Compound & Symmetry & System & Method & Result \\
\hline
LaYMgAl & No. 99 & on the lattice of LaYAgAl & BLYP & DOS within ~0.2 eV of E_F 0.874 states/eV per atom \\
Sc₄Sb₃Se & No. 65 & +1% biaxial strain in the (001) plane & DFT-PBEsol & DOS within ~0.2 eV of E_F 0.328 states/eV per atom; energy relative to the unstrained structure 1.953 meV per atom; avg. in-plane stress (+ = tension) 1.365 GPa \\
MgZn₄Se₄Te & No. 44 & -3.6% biaxial strain in the (001) plane & DFT-PBEsol & energy relative to the unstrained structure 14.99 meV per atom; avg. in-plane stress (+ = tension) -2.791 GPa \\
C₈H₂₆Al₂N₄ & No. 2 & - & r2SCANh & theoretical lowest direct band-gap energy E_dir 4.978 eV \\
BaSeBr & No. 71 & on the lattice of BaSBr & DFT (LDA) & theoretical bandgap energy 1.54 eV \\
V₂Sn₃S₃Se₇ & No. 156 & - & vdW-DF-C09 & net magnetic moment μ 0.15 Bohr magnetons per atom \\
Ti₄Mo₃ & No. 12 & - & DFT (r2SCAN) & mean atomic volume 16.1 Å³ per atom \\
YSc₂Hf₃N₆ & No. 12 & +2% biaxial strain in the (010) plane & DFT (r2SCAN) & mean atomic volume 12.3 Å³ per atom \\